Simulation summary

Crystal & Space group & System & Method & Remark & D(E) averaged from about 0.4 eV below to about 0.4 eV above EF [states/eV per atom] \\
\hline
Pd3Sb2S2 & I213 & neutral B interstitial, 28-atom cell & HSE06 & doubtful: the cells may differ in a second way, such as a distortion that only some of them made, so their differences needn't come from the stated change & 0.266 \\